Simulation summary

SiC (F-43m), N on Si's site at the Si core of the 30° Shockley partial, Burgers vector 1/6⟨112⟩, line along ⟨110⟩, glide plane (111), core structure: glide set, with its core atoms paired along the line, one defect per 12.3 Å of line by DFT-r2SCAN => nearest-neighbor distance of N at the dislocation core, charge state +1 1.59 angstrom, Löwdin atomic charge of N at the dislocation core (defect charge state +1) -0.17 e, distance of the lowest-energy site from the dislocation core centre, charge state +1 0.6 angstrom, Voronoi excess volume, before segregation, of its most favourable core site at charge +1 11.1 %
reaction Ti(CH3)2Cp2(g) + 1/2 Si2H6(g) → TiSi(s) + 16/7 CpH(g) + 3/2 H2(g) + 4/7 CH4(g) by r2SCAN+rVV10//rev-vdW-DF2 (remark: this method missed its lab check, putting depositions too far uphill) => ΔE_rxn (electronic) 0.82 eV, ΔrG at 200 °C, pi = 1 bar for every gas -1.08 eV, ΔrG at 300 °C, pi = 1 bar for every gas -1.45 eV, ΔrG at 400 °C, pi = 1 bar for every gas -1.81 eV
hydroxylated hexagonal La2O3(0001), with 10.0 OH per nm², O atom (in C4H10AlO; bonded to C and Al, and to La of the surface; accepting 2 H bonds from O) of the adsorbed product of the step O-H* + AlMe2(OiPr) → O-AlMe(OiPr)* + CH4, coverage 0.83 per nm² by r2SCAN on r2SCAN+rVV10 geometries (remark: one of several forms of this termination; the surface is metastable, as it has a lower form; the product may have lower forms) => ground-state Bader charge of O -1.38 e
clean Ni(111), N atom (in NH2; bonded to 2 H, and to 2 Ni of the surface) of the adsorbed product of the step NH3 → NH2* + H* (NH3 dissociates at a bond to H), 1.20 nm⁻² coverage by r2SCAN ΔSCF on r2SCAN+rVV10 geometries (remark: not checked against measurements; the product may have lower forms) => EB(N 1s) + Φ(adsorbate-free surface) − EB(N 1s of N bonded to 3 H in gas-phase NH₃) -2.86 eV, initial-state N 1s binding energy shift (vs. N bound to 3 H in gaseous NH₃, work function of the adsorbate-free surface added) 1.71 eV, final-state (FS) term of the N 1s CLS (ref. N bound to 3 H in NH₃ gas, adsorbate-free surface WF added) -4.57 eV
cobalt disilicide (Fm3̄m), Rh diffusion by exchange with a vacancy, starting from Rh_Si + V_Si, lowest-energy pair with Rh moved to the Co site by DFT-r2SCAN (remark: not checked against measurements; the host rearranges differently round the pair and the lone vacancy) => impurity–vacancy binding energy (positive if attractive) 0.77 eV
free-standing (100) slab of nonpolar orthorhombic (Pbcn) ZrO₂ with 6 cation layers, clean slab, indexed to a 5.0 × 5.6 × 5.2 Å bulk cell by r2SCAN+rVV10 (remark: not checked against measurements; the Pbcn crystal isn't quite a minimum; it may have no barrier to the lower form; only metastable) => magnitude of the vacuum-level step across the film 0.00 eV
Ge vacancy near the SiO₂/Si₀.₇₅Ge₀.₂₅(110) interface (Si₀.₇₅Ge₀.₂₅ strained to Si), in the Si₀.₇₅Ge₀.₂₅, 6.8 Å away from interface 1, site bonded to 1 germanium and 3 silicon atoms by DFT-HSE06 (remark: one site in one model; one charge is only metastable; a nearby site is lower; a lower state of another sort isn't counted; not converged with the cell's size; this method missed its lab check) => trap energy ET − Ev in Si₀.₇₅Ge₀.₂₅ band-edge reference, vertical transition +1 → 0 0.06 eV, relaxation energy after the vertical transition from charge +1 to 0 0.36 eV, configuration coordinate displacement ΔQ for the +1/0 transition 9.8 amu^½ Å
zirconium disilicide (Cmcm), unsupported Ø 1.32 nm nanowire with [100] axial orientation, made, Zr₁₀Si₂₀ per period, 30 atoms in total by DFT-r2SCAN => fractional coordination loss 1 − ⟨Z⟩/Z_bulk of the ideal cut (neighbors within 3.27 Å) 20 %, fraction of undercoordinated atoms in the ideal bulk-cut structure 57 %
Al₀.₆₇Sc₀.₃₃N in the flat-layer P6_3/mmc-type hexagonal structure (planarity imposed), 16.7% of cation sites occupied by Y, in-plane lattice fixed to that of wurtzite (0001) at -1% biaxial strain, one Al₂₄Sc₁₆Y₈N₄₈ special quasirandom structure by DFT (LDA) (remark: the same calculation in HSE06 missed its lab check) => computed VBM–CBM gap (counting any defect levels) 0.84 eV
Si diffusion along the (10-12)[1-210] symmetric tilt grain boundary in hcp Ru by RPBE (remark: the same calculation in r2SCAN missed its lab check) => migration energy of the Si–vacancy pair on Ru sites along [12̄10] 2.04 eV, migration energy of the Si–vacancy pair on Ru sites along [101̄1̄] 2.56 eV, migration energy of the Si interstitial or interstitialcy along [12̄10] 0.77 eV
hydroxylated wurtzite ZnO(0001) (5.6 bridging OH/nm²), C atom (in C2H3O2; bonded to 2 O and C) of the adsorbed product of the step OH* + AcOH → OAc* + H2O, 0.92 nm⁻² coverage by r2SCAN ΔSCF on r2SCAN+rVV10 geometries (remark: the slab has an unscreened polarization field; the slab's own field lowers the top's lines by roughly 0.2 eV against the substrate's; the product may have lower forms; less sure, as electrons probably drifted into a level that the hole pulls down) => C 1s core ionization energy (relative to the vacuum level of the surface with no adsorbate, calibrated using one experimental peak) 291.80 eV
La-substituted polar orthorhombic ZrO₂ with La on 6.25% of cation sites, having compensating vacancies on 1.56% and uncompensated vacancies on 3.12% of its O sites, zero stress, single Zr₃₀La₂O₆₁ SQS, homogeneous polarization switching via Pbcm, O ions crossing the cation planes by r2SCAN+rVV10 (remark: not checked against measurements; an electronic state is unsure) => energy of the switched state relative to the initial state, with the dopant sites unchanged 5.4 meV per formula unit, c-axis spontaneous polarization, half the polarization change on switching 69.1 μC/cm²
ordered Ga₀.₇₅Al₀.₂₅P (P4̄3m), Zn in an interstitial position (Znᵢ), ordered alloy, elemental reference states for all atomic chemical potentials by rev-vdW-DF2 with HSE06 band edges (remark: a lower state may be missing; the guest may have taken a host atom's site; not checked against measurements) => formation energy with the Fermi level at midgap 2.58 eV, energetically most favorable charge state, Fermi level halfway between VBM and CBM 0.00 e
GaAs (F-43m), B on Ga's site at the perfect screw dislocation, Burgers vector 1/2⟨110⟩, line along ⟨110⟩, core structure: glide set, reconstructed with a double period, one defect per 16.0 Å of line by dielectric-dependent r2SCAN hybrid on r2SCAN geometries (remark: the same calculation in r2SCAN missed its lab check in Si) => defect–dislocation binding energy for q = 0, positive for attraction 0.14 eV
clean GaN(101̄0), C atom (in CH3AlCl; bonded to 3 H and Al) of reacted AlMe2Cl (split into CH3AlCl (on Ga and N) and CH3 (on Ga)), 1.01 nm⁻² coverage by HSE06 ΔSCF on r2SCAN+rVV10 geometries (remark: not checked against measurements; other products may be lower) => C 1s binding energy shift relative to C bonded to 3 H and Al in gas-phase AlMe2Cl -1.54 eV
amorphous In-Ga mixed oxide with a molar In-to-Ga ratio of 1:2, Ga atom (bonded to 4 O at 1.80 to 2.00 Å), pristine, quenched model 8 by r2SCAN with semicore states (remark: such values missed their lab check; a learned potential made the glass) => C_Q (e²qQ/h) of ⁷¹Ga 24.1 MHz